Calculated properties

r²SCAN gives Au diffusion via vacancies in MoP [P-6m2] (substitutional on the Mo site, paired with a Mo vacancy, chemical potentials limited by the elemental phases or spontaneous vacancy formation, competing compounds neglected) (remark: this method missed its lab check; a structure wasn't relaxed in its final electronic state; a saddle isn't fully relaxed; diffusion in real samples may be far faster) an Ea for diffusion, equilibrium cv, Mo-rich of 5.78 eV and an Ea for diffusion, equilibrium cv, P-rich of 4.37 eV.
r²SCAN+rVV10 predicts that a free-standing (110) film of 8 cation layers cut from monoclinic (P21/c) Hf0.5Zr0.5O2 (Hf and Zr in alternate planes, with 3 HF taken up on each face per 38 Å² cell) (remark: not checked against measurements; sensitive to the arrangement of H) has an avg. bond length of OH bound to 3 cations (higher-E_vac face) of 2.28 angstrom, an average Bader charge of OH bridging 3 cations on the termination with the higher vacuum level of -0.68 e, an average bond length d of H2O with 1 cation neighbor on the higher-vacuum-level side of 2.22 angstrom and an average Bader charge of H2O bonded to 1 cation on the surface with the higher vacuum level of 0.05 e.
G0W0@ωB97X-D3(BJ)//ωB97X-D3(BJ) gives gaseous Pt(CO)2(OH2) (name: aquadicarbonylplatinum) (remark: not checked against measurements) an EB of occupied level 13 (numbered from the HOMO, degenerate levels grouped) of 33.2 eV and an EB of occupied level 14 (numbered from the HOMO, degenerate levels grouped) of 34.6 eV.
HSE06 ΔSCF on r²SCAN+rVV10 geometries gives a surface Hf atom (bonded to 7 O, and to F of the adsorbate; 3.7 Å below the adsorbate-free surface's top heavy atom) beside intact adsorbed ClF3 on F/a-HfO2 at 6.7 F atoms nm⁻² (adsorbed at an areal density of 0.84/nm²) (remark: its lab check passed, but had no case like this; one small patch, and a learned potential made the glass; the surface is metastable, as it has a lower form; partly dissociated, with a bond stretched by over 18%; at best metastable, as a reacted form is lower; less sure for a transition metal in a compound) a Hf 4f7/2 CLS relative to the substrate component of 0.62 eV.